Calculated properties

With AMSET without the carriers' screening of phonons (r2SCAN's bands fitted to HSE06's, with spin-orbit coupling), we obtain for Sc3Au3Sb4 (I-43d, #220) (temperature: 600, bands: hse06, carriers: holes, doping: 19) a hole mobility at 600 K (AMSET) of 22 cm2/V·s, a second-best-axis μp at 600 K computed with AMSET of 22 cm2/V·s, a relative contribution of polar optical phonons to hole scattering in the pure crystal at 600 K of 80 %, a hole POP scattering rate at 600 K (undoped crystal) of 39.8 per ps, a μp from AMSET at 600 K and 10¹⁹ holes/cm³ of 19 cm2/V·s and an electrical conductivity σ computed with AMSET for 10¹⁹ cm⁻³ hole doping at 600 K of 31 S/cm.

With r2SCAN+rVV10, we obtain for ZnAlBiTe (R3m, #160) an enthalpy of formation of -0.24 eV atom⁻¹.